{"compound": "reaction Ni(iPr-dad)* → Ni(CH3CH(CH2)NCHCHNCH(CH3)CH3)* + H* on Ni-terminated δ-Ni2Si(100) (axes b < a < c)", "system": "iPr-dad: 1,4-diisopropyl-1,4-diazabutadiene", "method": "rev-vdW-DF2", "remark": "this method puts whole depositions too far uphill", "reaction energy (each species adsorbed separately) [eV]": 0.69}